The (010) facet of orthorhombic Ge2 Nb1 Ti1 in #65 (7.2 Å thick film) was studied in DFT (PBE), where its mean nearest-neighbour distance equals 2.637 Å, its z_max − z_min of the slab's atomic positions equals 4.833 Å and its smallest interatomic separation equals 2.624 Å.
The (11-20) facet of hexagonal Cr1 P1 in #194 (4.5 Å thick film) was studied in DFT (PBE) (remark: doubtful), where its average DOS within approximately ±0.2 eV of the Fermi level equals 1.158 states/eV per atom.
The (11-20) facet of trigonal C2 Ge1 Pb3 in #156 (4.0 Å thick film) was studied in DFT (PBE), where its IP equals 4.64 eV.
Within hybrid DFT (HSE06), a neutral Sn-on-Se antisite (site 3 of 4) in a sheet of Sn2GeS2Se4 (27-atom cell) (remark: doubtful) is found to have an IP of 4.92 eV.
Within DFT (r2SCAN), the (100) facet of epsilon-Ag3Sn in #59 (9.6 Å thick film) is found to have an average DOS within approximately ±0.2 eV of the Fermi level of 0.266 states/eV per atom.
Within r2SCAN+D3(BJ), an isolated sheet of hexagonal Bi1 Cl1 Te1 in #186 (1-layer slab) (remark: doubtful) is found to have an IP of 7.11 eV.
Within DFT (PBE), the (0001) facet of hcp Au (17.1 Å thick film) (remark: doubtful) is found to have a surface energy σ of 0.63 J/m². As measured, Au (fcc, Fm-3m) has a mean surface energy of 1.4 J/m² (solid surface tension).
Within DFT (PBEsol), the (001) surface of GeSiO4 in P21/c (9.4 Å film) is found to have an electron affinity χ of 4.56 eV.